La₃AgSiS₇ (P6₃, hexagonal)
functional: PET-MAD-S 1.6+D3(BJ) (machine-learned potential)
formation energy from the elements: -1.95 eV per atom

CSi₃ (R3m, rhombohedral), (112̄0) slab, 5.0 Å thick layer
functional: DFT-PBE
N(E) within ~0.2 eV of E_F: 0.360 states/eV per atom

ordered Mg₀.₂₅Cd₀.₂₅Zn₀.₅O (Amm2, orthorhombic), (010) slab, 3.9 Å thick layer
functional: DFT-PBEsol
surface formation energy: 2.63 J/m²

lithium silver selenide (LiAgSe) (P2₁, monoclinic), (100) slab, 8.2 Å thick layer
functional: vdW-DF-cx
ionisation energy: 5.15 eV

ordered In₀.₇₅Al₀.₂₅P (P3m1, trigonal), (112̄0) slab, 6.1 Å thick layer
functional: HSE06@PBE
CBM depth below vacuum: 4.09 eV

CsGaS₂-mC16, (001) slab, 11.0 Å thick layer
functional: DFT-r2SCAN
CBM depth below vacuum: 2.29 eV

B2 RuAl (Pm-3m), (110) surface, 10.5 Å film
functional: DFT-PBE
N(E) within ~0.2 eV of E_F: 0.936 states/eV per atom

lead silicide (PbSi₃) (R3m, rhombohedral), P substituting for Si (next to 3 Pb and 1 Si), substituted fraction x = 1/21
functional: DFT-PBEsol
unit-cell edge length a: 4.074 Å
lattice constant c: 20.23 Å
average distance from the impurity site to the 4 nearest atoms: 2.534 Å
relative change in volume per atom: -0.270 %

hafnium titanium nitride (HfTi₂N₃) (P3̄m1, trigonal), neutral N monovacancy (next to 6 Ti), calculated in a cell of 24 atoms
functional: DFT-PBE
N(E) within ~0.4 eV of E_F: 0.405 states/eV per atom

WGeSi (I4mm, tetragonal)
functional: DFT (LDA)
N(E) within ~0.4 eV of E_F: 0.188 states/eV per atom

AuCu2AsSe2S2 (Cmm2)
functional: DFT (LDA)
remark: doubtful: it includes the strain energy of another functional's geometry
mixing enthalpy with respect to P4̄2m AuCu₂AsS₄ and P4̄2m AuCu₂AsSe₄: 3.210 meV/atom

CsZr2As2 (I4/mmm), (100) surface, 4.5 Å film
functional: DFT-PBEsol
surface formation energy: 0.98 J/m²